With GFN1-xTB (tight binding), we obtain for α-Si₃N₄ in No. 159 (-1.2% [0001] uniaxial strain) (remark: doubtful) a hole mass (harmonic mean over directions) of 2.596 m_e.